With PET-OMat-S (machine-learned potential), we obtain for polar corundum FeGaO3 (remark: not the ground state; doubtful: the cell and its end members may not have kept one structure) an energy of mixing from Fe2O3 and Ga2O3 in the R-3c structure of -0.081 meV/atom.